r2SCAN+rVV10 predicts that Sr3PbTe4 [P4/mmm, #123] has a convex hull distance ΔE_hull of 8 meV atom⁻¹, a cohesive energy per atom of 4.01 eV atom⁻¹, a crystallographic density Dx of 5.60 g/cc and a SOC-corrected formation energy of -1.614 eV atom⁻¹.